With PBEsol (partly with r2SCAN force constants) + T-matrix and Boltzmann transport, we obtain for a vacancy on the C sublattice of 4H-silicon carbide (4H polytype, hexagonal (h) C site, charge +2, no free-carrier scattering, 1e20 defects/cm³) (remark: the same calculation in r2SCAN missed its lab check on dopants that give free carriers; the defect's scattering is probably a little low; from a small supercell, whose images affect the defect strongly; a lower structure may have been missed; this charge state may not be the stable one) an average inverse phonon lifetime due to defects at 2 THz of 0.65 ns⁻¹, an average inverse phonon lifetime due to defects at 3 THz of 4.5 ns⁻¹, an average inverse phonon lifetime due to defects at 4 THz of 28 ns⁻¹, an average inverse phonon lifetime due to defects at 6 THz of 230 ns⁻¹, an average inverse phonon lifetime due to defects at 8 THz of 110 ns⁻¹ and an average inverse phonon lifetime due to defects at 12 THz of 98 ns⁻¹.

With r2SCAN + T-matrix and Boltzmann transport, we obtain for Nb_C in C (carbon) [Fd-3m, no. 227] (charge +1, Nb relaxed off the site, no free-carrier scattering, 1e20 defects/cm³) (remark: this method missed its lab check on dopants that give free carriers) an average inverse phonon lifetime due to defects at 4 THz of 4.0 ns⁻¹, an average inverse phonon lifetime due to defects at 6 THz of 90 ns⁻¹, an average inverse phonon lifetime due to defects at 8 THz of 720 ns⁻¹, an average inverse phonon lifetime due to defects at 12 THz of 100 ns⁻¹, an average inverse phonon lifetime due to defects at 16 THz of 160 ns⁻¹ and an average inverse phonon lifetime due to defects at 24 THz of 170 ns⁻¹.